L12 Au3Ni (Pm-3m), at 8 GPa
functional: EAM (force field)
lowest optical phonon at the zone centre (negative if imaginary): 91.39 cm⁻¹

InBNP (P3m1), at 4 GPa
functional: PBEsol
lowest optical phonon at the zone centre (negative if imaginary): 124.3 cm⁻¹

Nb4CAs3 (P3m1)
functional: PET-MAD-S 1.6 (machine-learned potential)
lowest optical phonon at the zone centre (negative if imaginary): 48.96 cm⁻¹

tetragonal InCuFeMo (P4mm, tetragonal)
functional: PET-OMat-S (machine-learned potential)
lowest optical phonon at the zone centre (negative if imaginary): 125.0 cm⁻¹

KCdSb (P4/nmm), -3% biaxial strain in the (001) plane, other dimensions held
functional: LDA
remark: doubtful: the k-mesh, or the interpolation on it, may be too coarse
lowest optical phonon at the zone centre (negative if imaginary): 29.44 cm⁻¹

cubic perovskite KMgF3 (Pm-3m), -1% biaxial strain in the (110) plane
functional: SevenNet-l3i5+D3(BJ) (machine-learned potential)
lowest optical phonon at the zone centre (negative if imaginary): 149.2 cm⁻¹

orthorhombic TiSnSi2O8 (Cmmm, orthorhombic)
functional: rigid-ion Morse (force field)
lowest optical phonon at the zone centre (negative if imaginary): -163.2 cm⁻¹

AsNbO4 (P-1)
functional: r²SCAN
lowest optical phonon at the zone centre (negative if imaginary): 68.48 cm⁻¹
mean electronic relative permittivity: 4.836
long-wavelength refractive index (mean over directions): 2.199

orthorhombic SnRuPb2O6 (Pmm2, orthorhombic)
functional: MACE-MPA-0 (machine-learned potential)
lowest optical phonon at the zone centre (negative if imaginary): -39.67 cm⁻¹

hexagonal Al3Cd (P-6m2, hexagonal)
functional: WC
lowest optical phonon at the zone centre (negative if imaginary): 52.18 cm⁻¹

tetragonal niobium phosphide (I41md, tetragonal), +1.6% biaxial strain in the (001) plane
functional: PET-OMAD-S (machine-learned potential)
lowest optical phonon at the zone centre (negative if imaginary): 167.6 cm⁻¹

trigonal Mo7VN8 (P3m1, trigonal)
functional: SevenNet-0 (machine-learned potential)
lowest optical phonon at the zone centre (negative if imaginary): 64.09 cm⁻¹

tetragonal CuAgTi2 (P4mm, tetragonal)
functional: MACE-MPA-0 (machine-learned potential)
lowest optical phonon at the zone centre (negative if imaginary): 130.3 cm⁻¹

tetragonal ordered Ge0.125Si0.875 (P-4m2, tetragonal), -2% biaxial strain in the (001) plane
functional: PET-MAD-S 1.6 (machine-learned potential)
lowest optical phonon at the zone centre (negative if imaginary): 107.6 cm⁻¹

hexagonal NbSeTe (P-6m2, hexagonal)
functional: vdW-DF2
lowest optical phonon at the zone centre (negative if imaginary): 23.82 cm⁻¹

trigonal ordered HgS0.5Se0.5 (P3m1, trigonal)
functional: PET-MAD-S 1.6 (machine-learned potential)
lowest optical phonon at the zone centre (negative if imaginary): 24.26 cm⁻¹

tetragonal Co2RhTa (P4/mmm, tetragonal), +1.5% biaxial strain in the (100) plane, other dimensions held
functional: PBEsol
lowest optical phonon at the zone centre (negative if imaginary): 127.0 cm⁻¹

tetragonal InSc2YN4 (I-4m2, tetragonal)
functional: MACE-MPA-0 (machine-learned potential)
lowest optical phonon at the zone centre (negative if imaginary): 142.1 cm⁻¹

orthorhombic AuLiS (Fddd, orthorhombic)
functional: PBE
lowest optical phonon at the zone centre (negative if imaginary): 23.27 cm⁻¹

monoclinic Ni3Co2Fe5 (P2/m, monoclinic)
functional: PET-OMat-S (machine-learned potential)
lowest optical phonon at the zone centre (negative if imaginary): 104.4 cm⁻¹

rhombohedral HfWCAl (R3m, rhombohedral)
functional: MACE-MPA-0 (machine-learned potential)
lowest optical phonon at the zone centre (negative if imaginary): 110.6 cm⁻¹

tetragonal ordered Hf0.5Zr0.5SiS4 (I-4m2, tetragonal)
functional: PBE
lowest optical phonon at the zone centre (negative if imaginary): -59.11 cm⁻¹

tetragonal NiPdSi2 (P4mm, tetragonal), at 4.5 GPa
functional: PBEsol
lowest optical phonon at the zone centre (negative if imaginary): 160.9 cm⁻¹

niobium diselenide, nanosheet, +0.5% uniaxial strain in its plane, at right angles to a shortest lattice vector
functional: GFN1-xTB (tight binding)
lowest optical phonon at the zone centre (negative if imaginary): 110.1 cm⁻¹

SiO2 (I41/amd), -2.4% uniaxial strain along [100], other dimensions held
functional: SevenNet-0+D3(BJ) (machine-learned potential)
lowest optical phonon at the zone centre (negative if imaginary): 304.0 cm⁻¹

AlIn2GaAs4 (P-42m), +1.6% uniaxial strain along [001], other dimensions held
functional: SevenNet-l3i5 (machine-learned potential)
lowest optical phonon at the zone centre (negative if imaginary): 55.23 cm⁻¹

trigonal ordered W0.5Mo0.5SiC2 (P3m1, trigonal)
functional: PET-OMAD-S (machine-learned potential)
lowest optical phonon at the zone centre (negative if imaginary): 77.58 cm⁻¹

tetragonal Al2Rh (P4/mmm, tetragonal)
functional: PBEsol
lowest optical phonon at the zone centre (negative if imaginary): 182.3 cm⁻¹

cubic perovskite yttrium orthoaluminate
functional: PBEsol
lowest optical phonon at the zone centre (negative if imaginary): -80.07 cm⁻¹

CaZrO3 (P3m1), +2% biaxial strain in the (0001) plane
functional: LDA
lowest optical phonon at the zone centre (negative if imaginary): 172.2 cm⁻¹
mean electronic relative permittivity: 4.711
long-wavelength refractive index (mean over directions): 2.171
birefringence (extraordinary less ordinary index): -0.070
experiment: unstrained CaZrO3 (orthorhombic perovskite, Pnma): refractive index 2.06 (at 589 nm, greatest principal value)

hexagonal ordered AlSe0.5S0.5 (P-6m2, hexagonal), +1.6% biaxial strain in the (0001) plane
functional: PBE+D3(BJ)
lowest optical phonon at the zone centre (negative if imaginary): 26.54 cm⁻¹

W2MoO9 (Cmmm)
functional: PW91
lowest optical phonon at the zone centre (negative if imaginary): -366.8 cm⁻¹